crystal	space group	system	theory	result
MoW2S4Se2	Cm, monoclinic	2D form, 1 layer	PBE+D3(BJ)	E_vac − E_VBM 5.5 eV
Pt4InSb	C2/m	-	PET-OMAD-S (machine-learned potential)	VRH shear modulus G 32.29 GPa; VRH-averaged elastic modulus E 90.56 GPa; Poisson's ratio (Voigt–Reuss–Hill average) 0.402; longitudinal sound speed in the polycrystalline material 3.662 km s⁻¹; transverse acoustic velocity v_T in polycrystalline form 1.480 km s⁻¹; θ_D^el 186.7 K
As4SeS5	-	2D form	DFT-PBE	E_f -0.1 eV atom⁻¹
TiTa2C3	Immm, orthorhombic	-	DFT-PBEsol	E_f -0.8 eV atom⁻¹